Computed values

formula	space group	case	method	remark	calculated band-gap energy [eV]	experimental value
AgBi2Pt (10-10) surface	P-3m1	t_film = 11.5 Å	HSE12	-	0.00	-
CdCl6InTi	P312	-	HSEsol	-	2.42	-
CoNi2Ga6	P-3m1	(10-10) surface, 3.5 Å film	HSE	-	0.00	-
AlFe2	-	thin (0001)-oriented layer, ~10 Å slab cut parallel to the {111} planes of the cubic parent structure	GGA-PBEsol	-	0.00	-
magnesium orthosilicate (Mg2SiO4)	Fddd	-	HSE	-	6.02	Mg2SiO4 (forsterite, Pnma): band gap 8.8 eV (298 K, approximate value)
Ag4Cu5	-	(001) film, about 12 Å thick ({531} on the underlying cubic axes), with Pt for the outermost Ag	HSE	-	0.00	-
BaHAt	P4/nmm	(100) surface, 7.1 Å film	GGA-PBEsol	-	2.84	-
ordered Zr0.75Ti0.25S2	R-3m	ultrathin sheet, 3-layer	HSE12s	-	1.46	-
CaNiPN	-	(100) film, about 7 Å thick (on the ordered crystal's own axes)	r²SCAN	-	0.00	-
In4SnTe5 (100) surface	I4/mmm	t_film = 8.8 Å	HSE	-	0.00	-
ytterbium(II) bromide (YbBr2)	Pnnm	-	HSE	doubtful: two programs disagree under PBEsol; 4f levels left out	5.76	-
CdCu2GeSSe3 (010) surface	Cm	t_film = 16.0 Å	HSE	-	1.51	-
Ca2Ti2S3O3	Fmm2	-	evGW0@r2SCAN	-	2.52	-
Ag2Al2Ba (100) surface	I4/mmm	t_film = 6.7 Å	GGA-PBEsol	-	0.00	-
Ru2Ta	I41/amd	-	HSEsol	-	0.00	-
Ta7Rh6	R-3m	(10-11) surface, 4.4 Å film	GGA-PBEsol	-	0.00	-
Sb2Ti5Zn (100) surface	I4/mcm	t_film = 10.4 Å	HSE	-	0.00	-
tin sesquiselenide (Sn2Se3)	Pnma	(001) slab, t_film = 7.1 Å	HSE	-	1.39	-
CuGaGe	F-43m	(110) surface, 10.2 Å film	HISS+SOC	-	0.00	-
AsSc5Te5 (100) surface	C2/m	t_film = 12.0 Å	r²SCAN	-	0.00	-
Br3LiSn (010) surface	P21/m	t_film = 4.3 Å	HSE	-	4.18	-
Sc3AuGa2	P4/mmm	-	HSE	-	0.00	-
AgSc4Zn	P4/mmm	-	HSEsol	-	0.00	-
RhClI2	C2/m	sheet, 1 layer	PBEsol+DMFT	-	1.59	-